First-principles data

compound & space group & system & experiment & functional & remark & result \\
\hline
ordered AlP$_{0.5}$As$_{0.5}$ & Cm & (010) surface, 7.9 Å thick & - & HSE06+D4 & - & calculated minimum direct band gap 2.214 eV \\
In2GeSiO7 & Cm & - & - & revPBE & doubtful & directionally averaged hole effective mass (harmonic mean) 2.485 mₑ \\
ordered In$_{0.5}$Al$_{0.5}$GaO$_3$ & R3 & - & - & GGA-PBE & - & m$_e$* 0.25 mₑ \\
LaTaO$_4$ & P2/c & (010) surface, 11.3 Å thick & - & r²SCAN & - & conduction band minimum below the vacuum level 2.61 eV \\
Sb$_2$FeGaO$_6$ & R3 & Sn$_\text{Sb}$ (site 2 of 2), 1-in-6 replacement & - & PBEsol+U & - & net spin magnetisation per cell 14 μB; largest atomic spin magnetic moment 4.158 μB \\
Hf$_3$S$_4$Se$_2$ & C2/m & - & - & PBE+D3(BJ) & - & ΔE$_f$ -1.57 eV atom⁻¹ \\
In$_2$Ga$_3$AlP$_6$ & C2 & - & - & PBE+D3 & - & m$_e$* 0.10 mₑ \\
TaNb2Sb & Ama2 & - & - & GGA-PBE & - & volume per atom 18.5 Å3/atom \\
CdAgZn2 & Fm-3m & - & - & PET-OMat-S (machine-learned potential) & - & energy of mixing ΔE$_{mix}$ (reference states: AgZn and CdZn, both in space group Pm$\bar{3}$m) -0.650 meV atom⁻¹ \\
AgFeO$_2$ & R$\bar{3}$m & - & - & revTPSS & - & DOS near E$_F$ (about ±0.4 eV) 0.568 states/eV per atom; degree of spin polarisation around E$_F$ -89.32 %; largest atomic spin magnetic moment 1.005 μB \\
WCrAl10 & P312 & Zn substituting for Al (site 2 of 5), 1 in 30 & - & GGA-PBE & - & DOS near E$_F$ (about ±0.4 eV) 0.277 states/eV per atom \\
TiO$_2$ & Pnma & (010) surface, 7.5 Å thick & TiO2 (phase not stated): electron affinity = 4.1 eV & RPBE & - & conduction band minimum below the vacuum level 4.31 eV \\